Calculated properties

H interstitial defect near the HfO2–GaAs(110) interface, 0.2 Å into the GaAs from interface 2, the lower (110) face of GaAs against HfO2, bonded to 1 O at charge +1, bonded to 2 Hf at charge -1 by TASK (remark: one site in one model; its depth differs with its charge; the same calculation in HSE06 missed its lab check) => thermodynamic charge-state transition energy (+1/-1) from the valence band top of GaAs 0.49 eV
a regular As-As bond with added 2 H near the interface of Al2O3 on As-terminated GaAs(001), 1.0 Å into the GaAs from interface 1, the upper As-terminated (001) face of GaAs against Al2O3 by TASK (remark: one site in one model; one charge is only metastable; the same calculation in HSE06 missed its lab check) => thermodynamic charge-state transition energy (+1/0) from the valence band top of GaAs -0.66 eV